monoclinic HfTa2TiO8 (#10); HSE06; magnetic moment per atom: 0.17 μB/atom
monoclinic Au3Ni4 (#12), with the lattice vectors of Rh3Ni4; mBEEF; magnetic moment per atom: 0.38 μB/atom
cubic Mn6PtPd (#225); AM05; magnetic moment per atom: 0.29 μB/atom
monoclinic BaTi2AlO6 (#8); TM; magnetic moment per atom: 0.10 μB/atom
CoNi2Si2 (I4/mmm), on the lattice of WNi2Si2; PBEsol+SOC; magnetic moment per atom: 0.18 μB/atom
trigonal Eu2MnH6 (#164); r²SCAN (remark: doubtful: it relaxed to a cell whose proportions differ from the given one's by over 8%); magnetic moment per atom: 2.07 μB/atom
trigonal TiVSn2S8 (#164), biaxial ε∥ = -3.6%, (0001) plane; r2SCAN+D3(BJ); magnetic moment per atom: 0.08 μB/atom
beta-CrPO4, FM; mBJ; magnetic moment per atom: 0.50 μB/atom